Computed values

r2SCAN+rVV10 gives Si/Ce co-substituted Pca2₁ Hf$_{0.5}$Zr$_{0.5}$O$_{2}$ (Si on 6.25% of cation sites, Ce on 6.25% of cation sites) (unstressed, one Hf$_{14}$Zr$_{14}$Si$_{2}$Ce$_{2}$O$_{64}$ special quasi-random structure, single-domain, long axis labelled 1, positive 3 along the polarization relative to the fluorite parent phase) (remark: not checked against measurements) an elastic constant C$_{11}$ of 301 GPa, an elastic constant C$_{22}$ of 342 GPa, an elastic constant C$_{33}$ of 347 GPa, an elastic constant C$_{23}$ of 116 GPa, an elastic constant C$_{13}$ of 102 GPa and an elastic constant C$_{12}$ of 118 GPa.